monoclinic HfO2 in P21/c, interstitial C, net spin 1 μB at charge -3 and 0 μB at charge -4, in a metastable form at charge -3 / HSE06 (remark: one charge is never the lowest (negative U); the same atoms are lower as another defect; the host also self-traps holes; such values missed their lab check) / emission width at 0 K (hole capture at charge -4): 0.47 eV
4H-SiC in P6<sub>3</sub>mc, no. 186, Fe interstitial (Fe<sub>i</sub>), μ<sub>tot</sub>(q = +2) = 0 μB, μ<sub>tot</sub>(q = +1) = 1 μB, q = +1 in a metastable atomic configuration / HISS (remark: a lower electronic state was found; such values missed their lab check) / emission width at 0 K (electron capture at charge +2): 0.43 eV / emission width at 0 K (hole capture at charge +1): 0.45 eV
α-Al2O3 in R-3c, Ca on Al's site, net spin 2 μB at charge +1 and 1 μB at charge 0 / HISS (remark: such values missed their lab check) / emission width at 0 K (electron capture at charge +1): 0.92 eV
alpha-quartz SiO<sub>2</sub>, Os substituting for Si (Os<sub>Si</sub>), μ<sub>tot</sub>(q = -1) = 3 μB, μ<sub>tot</sub>(q = -2) = 2 μB, q = -1 in a metastable atomic configuration / HISS (remark: such values missed their lab check) / emission width at 0 K (electron capture at charge -1): 0.52 eV / emission width at 0 K (hole capture at charge -2): 0.54 eV
wurtzite GaN in P63mc, interstitial W, net spin 1 μB at charge +3 and 2 μB at charge +2, in a metastable form at charge +3 / DD-r2SCAN (remark: such values missed their lab check) / emission width at 0 K (electron capture at charge +3): 0.42 eV
beta-Si<sub>3</sub>N<sub>4</sub>, vacancy–Mg complex (V<sub>N</sub>–Mg<sub>Si</sub>), nitrogen site having 3 silicon neighbours, mean distance 1.74 Å, excess of spin-up over spin-down worth 1 μB at charge -2 and 0 μB at charge -3 / r²SCAN (remark: the pair isn't bound at some charges; such values missed their lab check) / emission width at 0 K (hole capture at charge -3): 0.56 eV
Si, O–H complex (O<sub>i</sub>–H<sub>i</sub>), total spin moment of 0 μB in the +1 charge state and 1 μB in the 0 charge state / HSE06 (remark: one charge is never the lowest (negative U); such values missed their lab check) / emission width at 0 K (electron capture at charge +1): 0.08 eV / emission width at 0 K (hole capture at charge 0): 0.13 eV
HfZrO<sub>4</sub> in Pc, no. 7, O vacancy (V<sub>O</sub>), O position, neighbour shell 2 Hf + 2 Zr averaging 2.19 Å, spin moment 1 μB at q = +1, 0 μB at q = 0, metastable at q = +1 / HISS (remark: such values missed their lab check) / emission width at 0 K (electron capture at charge +1): 0.49 eV